First-principles data

| compound | space group | theory | RPA energy relative to the other polymorph [meV per atom] |
|---|---|---|---|
| LiBO2 | I-42d | the RPA on two polymorphs (on PBEsol's orbitals) | -27 |